Simulation summary

At the r²SCAN level, thorium titanium silicide (ThTiSi₃) [P6₃/mmc] shows an imaginary dielectric function ε2 (interband only) at 0.5 eV of 53, an imaginary dielectric function ε2 (interband only) at 0.75 eV of 29, an imaginary dielectric function ε2 (interband only) at 1 eV of 16, an imaginary dielectric function ε2 (interband only) at 1.25 eV of 22, an imaginary dielectric function ε2 (interband only) at 1.5 eV of 23 and an imaginary dielectric function ε2 (interband only) at 2 eV of 23.
At the r²SCAN level, Sr3InAlO6 [R-3c] shows an In 5s electron count per atom (filled states) of 0.6, an In 5s-band center vs. VBM (occupied states) of -4.62 eV, an In 5p electron count per atom (filled states) of 0.8, an In 5p-band center vs. VBM (occupied states) of -2.51 eV, an Al 3p electron count per atom (filled states) of 0.6 and an Al 3p-band center vs. VBM (occupied states) of -2.79 eV.